Computed values

Crystal	Space group	System	Method	Result
tetragonal ordered Ge0.5Si0.5O2	I-4	-	r2SCAN	r2SCAN-BTE phonon thermal conductivity at 300 K, maximised over all directions 14.44 W m-1 K-1
cubic Fe7InN2(1 1 1)	Fm-3m	-	r2SCAN	surface energy γ 1.42 J m-2
ZrSi2-type LuGe2	-	-	r²SCAN, from the optical spectrum	plasma frequency of the conduction electrons 5.77 eV
orthorhombic Y2TiO5	Pnma	-	r²SCAN+rVV10	shear modulus 72 GPa; Young modulus 187 GPa
cubic BiNiTe(1 0 0)	P213	spin polarisation off	r²SCAN+rVV10	surface energy γ 0.66 J m-2
cubic Sc2NiPt	Fm-3m	spin-orbit: if heavy	Eliashberg theory (on r²SCAN's linear response, with PBEsol's spin-orbit correction)	isotropic Eliashberg Tc 0.2 K; anisotropic Eliashberg Tc (r2SCAN, with any spin-orbit correction) 0.2 K; dimensionless e-ph coupling constant 0.40; logarithmic average phonon frequency ω_log in r2SCAN, including any spin-orbit correction 9.5 meV; Sommerfeld coefficient γ (r2SCAN, SOC-corrected where applicable) 7.24 mJ/(mol K²); intrinsic London penetration depth from r²SCAN, with any correction for spin-orbit coupling 42 nm
cubic Na3SbSe4(3 2 1)	I-43m	-	r²SCAN+rVV10	surface energy γ 0.45 J m-2
tetragonal Zn2PbGeAs4	I-4	-	r2SCAN	K0 62 GPa
monoclinic Cu2SiSe3	Cc	-	r²SCAN+rVV10	shear modulus 32 GPa; Young modulus 83 GPa
orthorhombic TiSnO4	Cmmm	-	r²SCAN+U	net spin moment 0.00 Bohr magnetons per atom
orthorhombic PtSiSb	Pbca	temperature: 300, mass of: Si, mass: 121.8	Boltzmann equation in r²SCAN+rVV10, with Si's mass set to 121.8	coherence fraction κC/(κP + κC) at 300 K from r2SCAN BTE calculations with one element's mass modified 0.98 %; four-phonon scattering fraction for heat-carrying modes at 300 K from the Boltzmann transport equation with r2SCAN and an altered atomic mass for one element 2.9 %; phonon mean free path at 50% cumulative lattice thermal conductivity at 300 K (BTE, r2SCAN, one element's mass changed) 107.9 nm; κL along a at 300 K (BTE, r2SCAN, one element's mass modified) 13.66 W m-1 K-1; b-direction κph at 300 K from the Peierls–Boltzmann equation at the r²SCAN level, with one element assigned a different atomic mass 11.11 W m-1 K-1; c-axis lattice thermal conductivity at 300 K from the Boltzmann transport equation in r2SCAN with the atomic mass of one element altered 9.22 W m-1 K-1
tetragonal HgBeTe2	I-42d	-	HSE06	mean atomic volume 27.9 Å³ per atom